Crystal & Symmetry & Case & Functional & Remark & Work function (mean of the top and bottom faces) [eV] \\
\hline
TaN & P-6m2 & free-standing 1.3 nm thick (0001) film, 9 atomic layers, both faces Ta-terminated, with 6.7 F atoms/nm² adsorbed in an ordered layer on the top face & RPBE on rescaled r2SCAN geometries & this method missed its lab check on elements' work functions & 4.62 \\